Simulation summary

Within r2SCAN, a substitutional Zr impurity at the Sc site in tetragonal Sc2CuAl intermetallic [P4/mmm] (6.25% Zr) (remark: doubtful: the result may have an error that comes from the set-up or the analysis) is found to have an average nearest-neighbor distance at the 13-coordinate dopant site of 3.026 Å.